DFT results

β-Si3N4(0001) with 6.0 NH2 and 6.0 NH per nm², C atom (in C6H18N3Sn; bonded to 3 H and N; one of 6 alike) of the adsorbed product of the step N-H* + Sn(NMe2)4 → N-Sn(NMe2)3* + HNMe2, coverage 0.67 per nm² by r2SCAN on r2SCAN+rVV10 geometries (remark: the product may have lower forms) => Bader charge of C (ground state) 0.38 e, Bader charge of C (with the core hole, counting its charge) -0.76 e, adsorbate's gain of Bader electrons with the core hole (which overstates the charge transfer) 0.12, range of the initial-state C 1s shifts over the like atoms (highest less lowest) 0.33 eV
CHC on Al-terminated theta-CuAl2(001), slab cell with a surface area of 1.46 nm² by rev-vdW-DF2 (remark: not checked against measurements; the surface itself rearranges) => mean formation energy per adsorbate (2.7 per nm², against CH4(g) and H2(g)) 3.33 eV, mean formation energy per adsorbate (6.2 per nm², against CH4(g) and H2(g)) 3.35 eV, mean formation energy per adsorbate (10.9 per nm², against CH4(g) and H2(g)) 3.71 eV
dissociation of adsorbed CHC into adsorbed C2 and H on Mo(111) by harmonic transition-state theory on r2SCAN+rVV10//rev-vdW-DF2 (remark: the same calculation in rev-vdW-DF2 missed its lab check on barriers) => log10 of the forward rate constant in s⁻¹ (200 °C) 9.4, log10 of the forward rate constant in s⁻¹ (300 °C) 10.1, log10 of the forward rate constant in s⁻¹ (400 °C) 10.6, log10 of the backward rate constant in s⁻¹ (300 °C, per site at unit coverages) 5.8
gas-phase reaction InHF2 → InHF + F by a collision-limit estimate on ωB97M-V//PBE0-D3(BJ) (remark: not checked against measurements) => log10 of an upper bound on the high-pressure rate constant in s⁻¹ (200 °C) -34.5, log10 of an upper bound on the high-pressure rate constant in s⁻¹ (300 °C) -25.5, log10 of an upper bound on the high-pressure rate constant in s⁻¹ (400 °C) -19.2
bare tungsten(110), reaction Al(iBu)3 → Al(iBu)2* + iBu* (Al(iBu)3 = triisobutylaluminium), in-plane cell area 1.48 nm² by r2SCAN+rVV10 (remark: this method missed its lab check on barriers) => activation barrier (from the adsorbed state) 0.07 eV, transition-state energy (relative to the separated reactants) -3.03 eV
zinc oxide (ZnO), O-site As (AsO) by r2SCAN meta-GGA => distance from the As atom to its nearest neighbour, Zn (charge -1) 2.25 Å, displacement of the As atom from the lattice site (charge -1) 0.06 Å
MeCHO adsorbed on amorphous SiO2 with 2.1 OSiMe3 and 2.1 OH per nm², coverage 0.69 per nm², reacted: C3H7O (with CH3 from the surface, on Si) by RPBE-D3//r2SCAN+rVV10 (remark: not checked against measurements; one small patch, and a learned potential made the glass; the surface is metastable, as it has a lower form; other products may be lower) => reactive adsorption energy from the gas (negative if exothermic) -1.52 eV
Si(100)-(2×1), with one OH and one H on each dimer, and every OH on the same side of the row, C atom (in C4H8O; bonded to 2 H and 2 C; one of 2 alike) of reacted butanal (inserted into a surface Si-Si bond), coverage 0.85 per nm² by HSE06 ΔSCF on r2SCAN+rVV10 geometries (remark: other products may be lower) => core-level C 1s binding energy (from the vacuum level of the adsorbate-free surface, calibrated to one measured line) 289.49 eV
gas-phase dissociation Ir(acac)(chd) → Ir(chd) + acac, acac: acetylacetonato, chd: 1,3-cyclohexadiene by B2GP-PLYP-D3(BJ)//ωB97X-D3(BJ) (remark: not checked against measurements) => bond dissociation energy at 0 K 5.40 eV
bare C54-TiSi2(001), reaction Hf(OtBu)4 → Hf(OtBu)3* + OtBu* (Hf(OtBu)4 = tetrakis(tert-butoxo)hafnium), 1.57 nm² cell, gas at 10 Pa by transition-state theory on r2SCAN+rVV10 (remark: this method missed its lab check on sticking probabilities; the product can fall back, so it assumes a further step that takes 1 s; the saddle may be that of another motion; the slab has a lower form) => log10 of the net rate per site in s⁻¹, ignoring competing reactions (150 °C) 1.1, log10 of the net rate per site in s⁻¹, ignoring competing reactions (250 °C) 1.3, log10 of the net rate per site in s⁻¹, ignoring competing reactions (350 °C) 1.4, log10 of the net rate per site in s⁻¹, ignoring competing reactions (450 °C) 1.5
germanium-doped GaAs (F-43m) with a dopant concentration of 3.4×10²⁰ atoms/cm³ (1.56% of the gallium replaced), periodic dopants in charge state q = 0, undoped lattice parameters from r2SCAN, w/o SOC by r2SCAN meta-GGA (remark: not checked against measurements) => Fermi level above the conduction band edge (undoped host with as many electrons in rigid bands) 0.624 eV, density of states at the Fermi level (undoped host with as many electrons in rigid bands) 2.4e+21 per eV per cm³
the reactant complex of the gas-phase reaction HF + Si(NH2)(OSiH3)3 → NH3 + SiF(OSiH3)3, singlet; second reactant: a molecular model of an amino group on oxide; surface modeled: silicon oxynitride by r2SCAN-D4//ωB97X-D3(BJ) (remark: not checked against measurements) => enthalpy at 298 K relative to the separated reactants -47.7 kJ/mol
amorphous SiOCN with 11% H and one added Ru atom, in charge state +1, EF = (E_VBM + E_CBM)/2, averaged over the most favourable site per cell by r2SCAN meta-GGA (remark: not checked against measurements; the glass is a bond-switching model) => solution energy (against bulk Ru) 4.12 eV, solution energy (against a free Ru atom) -2.15 eV
rutile germanium dioxide (P42/mnm), O-site C (CO), neutral defects at 1e20 cm⁻³ by HSE06 (partly with r2SCAN force constants) + T-matrix and Boltzmann transport (remark: the same calculation in r2SCAN missed its lab check; the change in the bonds probably reaches beyond the atoms calculated) => mean phonon-defect scattering rate (1.5 THz) 0.27 ns⁻¹, mean phonon-defect scattering rate (2 THz) 0.90 ns⁻¹, mean phonon-defect scattering rate (3 THz) 6.6 ns⁻¹, mean phonon-defect scattering rate (4 THz) 41 ns⁻¹, mean phonon-defect scattering rate (6 THz) 48 ns⁻¹, mean phonon-defect scattering rate (8 THz) 28 ns⁻¹
Cl2 adsorbed on bare CoSi2(111), ending in a Si-Co-Si trilayer, coverage 0.91 per nm², reacted: split into 2 × Cl (on Co and Si), 1 Cl-Cl bond opened by rev-vdW-DF2 (remark: not checked against measurements) => reactive adsorption energy from the gas (negative if exothermic) -3.79 eV
amorphous InGaZnO4 generated with a cooling rate of 3 K/ps, Zn atom (bonded to 4 O; 2.90 Å from the defect) at an O vacancy (charge 0; the missing O was bonded to 3 In; nearest metals In at 1.9 Å, In at 2.0 Å, In at 2.1 Å, Zn at 2.9 Å and Ga at 3.4 Å) by LAK on r2SCAN geometries (remark: such values missed their lab check; a learned potential made the glass) => quadrupole coupling C_Q of ⁶⁷Zn 18.6 MHz